Calculated properties

* monoclinic ordered Mg$_{0.5}$Cd$_{0.5}$Te [C2/m, No. 12], (010) face, slab thickness = 8.4 Å: HSE06 hybrid DFT E$_{vac}$ − E$_{VBM}$ 5.25 eV
* cubic CsBH$_4$ [F$\bar{4}$3m, No. 216], (001) face, slab thickness = 3.6 Å: r2SCAN meta-GGA E$_{vac}$ − E$_{VBM}$ 6.56 eV